DFT results

Ba2ZnIn3Al4 (P-4m2); r²SCAN; shortest In–Al distance: 2.76 Å; shortest Zn–Al distance: 2.76 Å; shortest Ba–Al distance: 3.60 Å
Rb₅KI₆ (#12); r2SCAN+rVV10; electron effective mass m*: 0.34 mₑ
Mg₆AgZn₂ (#164); r²SCAN; bulk modulus B_0: 52 GPa
Ni₅Sb(PO₄)₆ (#146); r2SCAN+U; spacing between the uppermost valence band and the next one of like spin: 0.00 eV